compound & case & method & remark & lowest unoccupied state in the upper half of the slab, referenced to the vacuum level [eV] \\
\hline
reconstructed fluorinated rutile TiO2(110) bearing terminal and bridging F, with 3.5 O/nm² each substituted by 2 F & 1.15 nm² cell & HSE06//r2SCAN+rVV10 & a rebuilt layer, which a real surface needn't reach; sensitive to the slab's thickness & -5.51 \\